First-principles data

Calculations on cubic InMgRh$_{2}$ (space group Fm$\bar{3}$m) with LDA yield a V/N of 15.0 A^3/atom.
With HSE06, we obtain for Bi-I (biaxial ε$_{∥}$ = +1.6%, (11$\bar{2}$0) plane) a lowest ω$_{opt}$(Γ) (< 0 if imaginary) of 91.94 cm⁻¹.